Calculated properties

ZnGa₂SiS₆ in Fdd2 by r2SCAN+rVV10 => calculated VBM–CBM gap 3.19 eV
Li₆MgF₈ in Fm-3m by HSE06 => calculated VBM–CBM gap 10.96 eV
Sr₃Ge₂O₇ in I4/mmm by HSE06 => calculated VBM–CBM gap 3.38 eV
ZnCoO2 in Pna21 by r2SCAN+U => calculated VBM–CBM gap 1.21 eV